Ce-doped t-Hf0.5Zr0.5O2 (P42/nmc, 12.5% Ce on cation sites), clamped to the polar phase's (001) plane at 0% biaxial strain, in its own lowest orientation, one quasi-random Hf14Zr14Ce4O64 cell | r2SCAN+rVV10 (remark: not checked against measurements) | mean high-frequency relative permittivity: 5.19
polar orthorhombic HfO2 (space group Pca2_1) with 6.25% of the cations replaced by Y and 6.25% by Nb, stress-free, one quasi-random Hf28Y2Nb2O64 cell | HSE06 (remark: not checked against measurements) | mean high-frequency relative permittivity: 4.48